DFT results

Compound & Symmetry & System & Functional & Remark & Result \\
\hline
SnPtS$_{2}$Se$_{2}$ & P3m1 & $\mathrm{Bi_{Pt}}$ defect (site 2 of 2), doped with 25% bismuth & r²SCAN & doubtful & net spin magnetic moment per cell 0.262 Bohr magnetons; maximum spin magnetic moment on a single atom 0.075 Bohr magnetons \\
NbWS$_{2}$Se$_{2}$ & Cm & freestanding sheet, 2 monolayers & PBE+rVV10L & - & near-Fermi-level density of states (DOS, window half-width ≈ 0.2 eV) 0.539 states/eV per atom \\
gallium indium nitride (Ga$_{5}$InN$_{6}$) & P3m1 & - & r2SCAN+D4 & - & theoretical largest energy gap near the Fermi level 1.223 eV; theoretical ε(lowest unoccupied) − ε(highest occupied) 1.223 eV \\
cobalt tungsten phosphide (CoWP) & Pnma & (010) face, 7.4 Å thick layer & PBEsol & - & theoretical energy gap 0.00 eV \\